DFT results

gas-phase negative ion formation via e⁻ + SiH3O → Si(O)H2 + H⁻, parent molecule: siloxy radical / PBE0-D3(BJ)//ωB97X-D3(BJ) (remark: not checked against measurements) / thermochemical threshold energy at 0 K 0.78 eV
(2×1)-reconstructed Si(100) with each dimer atom capped by a single Cl compared with amorphous HfO2 bearing 6.7 OH/nm², initial uptake of MoO2Cl2 after the inhibitor butanethiol (100 Pa; a layer with a one-molecule gap in each cell wherever it stays), under 10 Pa of precursor / transition-state theory on optB88-vdW//r2SCAN+rVV10 (no better than guessing on published processes) (remark: r2SCAN+rVV10 missed its lab check on sticking probabilities; first steps on ideal surfaces, not a film's selectivity; one patch of a glass that a learned potential made; the limits are for a further step that takes 1 s or no time; this approach missed its lab check on selectivity) / lower limit of log10 of the uptake rate on Cl-terminated Si over that on HfO2 (250 °C) -13.7 / upper limit of log10 of the uptake rate on Cl-terminated Si over that on HfO2 (250 °C) -6.9
gas-phase electron-impact dissociative ionization TiCl3(O2CH) + e⁻ → O2CH⁺ (rearranged) + TiCl3 + 2e⁻ / PBE0-D3(BJ)//ωB97X-D3(BJ) (remark: not checked against measurements) / thermochemical threshold energy at 0 K 11.45 eV
a-HfO2 (6.7 OH/nm²), reaction Hf(MeCp)2Me(OMe) → Hf(MeCp)2(OMe)* + Me* (Hf(MeCp)2Me(OMe) = methoxo(methyl)bis(methylcyclopentadienyl)hafnium), lateral cell area: 1.19 nm² / r2SCAN+rVV10 (remark: not checked against measurements; one patch of a glass that a learned potential made; other bonds change too) / reaction energy (from the separated reactants to the adsorbed products) -0.99 eV
CH3CHCHC(ads) → CH2CHCHC(ads) + H(ads) on Al-terminated Al3Ti(110) / r2SCAN+rVV10//rev-vdW-DF2 (remark: not checked against measurements) / reaction energy (each species adsorbed separately) 0.31 eV
atomic O adsorbed on Ru(0001) precovered with 1.3 dmpd per nm², 1.59 nm² cell, dmpd: 2,4-dimethylpentadienyl / optB88-vdW//rev-vdW-DF2 (remark: the same calculation in rev-vdW-DF2 missed its lab check on clean surfaces; the clean surface's cell may differ in width) / change in adsorption energy from the clean surface (positive if weaker) 0.05 eV
Mo((CH3)3CN)(N(CH3)2) adsorbed on Si-terminated Mo5Si3(110) / rev-vdW-DF2 (remark: a ligand is bound by another atom than usual) / Mo-C bond length within the adsorbate 2.62 Å / Mo-H bond length within the adsorbate 2.11 Å
bare (100)-oriented silicon surface with asymmetric dimers in a primitive (2×2) pattern, surface Si atom (bonded to 3 Si, and to C of the adsorbate; 0.4 Å below the adsorbate-free surface's top heavy atom) beside intact adsorbed acetone, adsorption density 0.85 nm⁻² / r2SCAN ΔSCF on r2SCAN+rVV10 geometries / core-level Si 2p3/2 binding energy (from the vacuum level of the adsorbate-free surface, calibrated to one measured line) 104.19 eV / core-level Si 2p3/2 binding-energy shift (relative to the substrate's own line) -0.05 eV / initial-state part of the Si 2p3/2 shift (relative to the substrate's own line) -0.15 eV / final-state (screening) part of the Si 2p3/2 shift (relative to the substrate's own line) 0.10 eV
H interstitial in amorphous Ga-Zn-O (Ga:Zn = 1:5), 0 charge state, H–Zn bond lengths 1.73 Å and 1.79 Å, shortest H···O distance 2.27 Å / DFT-r2SCAN (remark: a learned potential made the glass) / Bader charge of H -0.24 e
(Mg, Ge)-codoped w-AlN with Mg on 8.33% and Ge on 8.33% of cation sites, fully relaxed, single Al40Mg4Ge4N48 SQS / DFT-PBEsol (remark: the same calculation in r2SCAN+rVV10 missed its lab check) / optical permittivity perpendicular to c 4.69 / optical permittivity along c 4.93
wurtzite-structure GaN with 16.7% of its cation sites occupied by B, (0001)-oriented film at +2% biaxial strain, single Ga40B8N48 special quasirandom structure / r2SCAN+rVV10 / effective coordination number of Ga 4.0 / mean bond length of Ga 1.949 Å / effective coordination number of B 3.7 / mean bond length of B 1.616 Å / effective coordination number of N 3.2 / mean bond length of N 1.825 Å
atomic F adsorbate on a bare monoclinic ZrO2(-111) slab, 0.75/nm² coverage / rev-vdW-DF2//r2SCAN+rVV10 (remark: not checked against measurements) / adsorption energy (negative if bound) -3.12 eV / adsorption energy (against half a free F2 molecule) -1.94 eV